Calculated properties

## Li3Cr2O5 (space group P1, #1)
r²SCAN+U results
V/N: 8 Å³/atom